harmonic transition-state theory on optB88-vdW//rev-vdW-DF2 gives the reaction N2H4* → NH2NH* + H* on Mo(321) precovered with 9.0 CO per nm² (1.11 nm² cell) (remark: the same calculation in rev-vdW-DF2 missed its lab check on clean surfaces' barriers; the layer has a lower arrangement that the search missed; counts from the reactant's rearranged layer; the search may have missed a lower arrangement of the layer; any barrier to entering the layer is left out) a log10 of the reactive uptake coefficient at 300 °C, excluding site blocking by the layer of 0.0. harmonic transition-state theory on rev-vdW-DF2 predicts that the reaction CH₃CH(CH₃)OH* → CH₃C(CH₃)OH* + H* on Ru(0001) precovered with 1.3 DMBD per nm² (1.59 nm² cell, dmbd: 2,3-dimethylbutadiene) (remark: this method missed its lab check on clean surfaces' barriers; any barrier to entering the layer is left out; may be too fast, as any rise to the separated fragments isn't counted) has a log10 of the reactive uptake coefficient at 300 °C, excluding site blocking by the layer of -3.5. harmonic transition-state theory on RPBE//rev-vdW-DF2 gives the reaction H2O2* → OOH* + H* on Rh(111) precovered with 9.9 CO per nm² (1.01 nm² cell) a log10 of the reactive uptake coefficient at 300 °C, excluding site blocking by the layer of -16.8.